Calculated properties

When NaCl-type TmN is calculated with r2SCAN+rVV10 (remark: 4f moments left out), the magnetic moment per atom is 0.00 μB per atom.